Calculated properties

Calculations on Ba2SiGeTe6 in P1 with DFT (r2SCAN) yield a BaSiTe3–BaGeTe3 mixing energy (P-1 endmembers as reference) of 1.096 meV per atom.